Computed values

| Crystal | Symmetry | System | Method | Remark | Result |
|---|---|---|---|---|---|
| rhombohedral KIO3 | R3m | - | DD-RSH-CAM with spin-orbit coupling | - | theoretical bandgap difference (lowest direct − fundamental, DD-RSH-CAM) 0.00 eV |
| Sc3OsPt2Sn3 | P-62m | - | r2SCAN | the magnetic order is undecided | highest magnetic moment on any atom 0.41 Bohr magnetons; μ_0M_s 0.03 T; abs(P(EF)) 11 %; energy by which FM order is favored over the best competing order 0.0 meV per magnetic atom |
| ScPSe | P4/nmm | - | r²SCAN+rVV10 | - | mass per unit volume 4.76 g/cm3; energy relative to competing phases 53 meV per atom; energy of cohesion 4.91 eV per atom; D(EF) 0.29 per eV per atom |
| Sr8Mn8O21 | Pmm2 | - | r²SCAN+U | - | magnetic moment per atom 0.00 μ_B/atom |
| TlBi(PO₄)₂ | Pm, monoclinic | - | r²SCAN+rVV10 | - | enthalpy of formation -1.95 eV per atom |
| Ga2AsSb on GaInAs2 at +0.6% strain, cation first | - | - | PBEsol | - | absolute value of the barrier strain 0.386 % |
| Ba₂PtHg | Fm3̄m, cubic | (100) slab | r2SCAN | - | electron work function 2.31 eV |
| Ni11In2Te4 | Amm2 | - | r²SCAN+rVV10 | - | average volume per atom 15.7 Å3/atom |
| SiO2: α-quartz with 3 C and 1 H added, and 3 Si removed, in charge state +1, structure e89254 | - | - | PBEsol | - | energy relative to the starting structure -0.22 eV |
| Pr₂FeCoSi₆ | Amm2, orthorhombic | - | r2SCAN | 4f moments left out | magnetic moment per atom 0.00 μ_B/atom |
| Ca₅Pd₂Ge | Fmmm, orthorhombic | - | r2SCAN | - | mass per unit volume 3.77 g/cm3; energy of cohesion 3.39 eV per atom; D(EF) 0.702 per eV per atom |
| Th₂Zn₃Sb₃N₂ | Imm2, orthorhombic | - | r2SCAN | - | mass per unit volume 7.69 g/cm3; energy relative to competing phases 52 meV per atom; energy of cohesion 4.26 eV per atom; D(EF) 0.18 per eV per atom |
| solid solution of 47 mol% GaAs in InAs, Be-doped at a level of 10^19.2 cm⁻³, grown under hydrogen (10^−1 bar, 500 °C, anion share 0.8) and thermally annealed at 400 °C | - | - | HSE (33% exact exchange) defect and phase energies with PBEsol corrections in mass action | - | log10 dopant solubility [cm^-3] 17.60; dopant supersaturation 0.497 eV |
| Ta2N3F | C2/m | - | r2SCAN | - | average volume per atom 13.7 Å3/atom |
| NdMgSnSb | P4/nmm, tetragonal | - | r²SCAN+rVV10 | - | average volume per atom 26.5 Å3/atom |
| ThTe | Fm-3m | - | r2SCAN | - | magnetic moment per atom 0.00 μ_B/atom |